Calculated properties

Pt<sub>3</sub>RuSc<sub>4</sub> [I4/mmm] / r2SCAN / wavelength at the reflectance minimum 400 nm / reflectance R(λ<sub>dip</sub>) 33 %
HfZr2Fe2Pd2As4 [Pm] / r2SCAN / C<sub>11</sub> 183 GPa / C<sub>12</sub> 93.4 GPa / C<sub>13</sub> 73.0 GPa / C<sub>22</sub> 190 GPa / C<sub>23</sub> 93.7 GPa / C<sub>33</sub> 221 GPa
Rb2KNaO2 [Ibam] / r2SCAN / electron density-of-states effective mass 0.38 m_e / effective conduction band density of states (300 K) 5.8e+18 per cm³ / energy separation between the two lowest conduction bands 0.98 eV / hole effective mass 5.6 m_e / hole DOS mass m<sub>dh</sub> 5.7 m_e / effective density of states for holes at T = 300 K 3.4e+20 per cm³
LiMnAlF6 [P-31c] / r2SCAN+U / largest sphere-integrated spin magnetisation 4.32 Bohr magnetons / splitting between spin-up and spin-down bands averaged over the top 1 eV of filled states 0.002 eV / mean spin-splitting energy over the first 1 eV of the unoccupied bands 0.005 eV / ΔE (lowest non-altermagnetic order minus lowest altermagnetic order) 0.2 meV per magnetic atom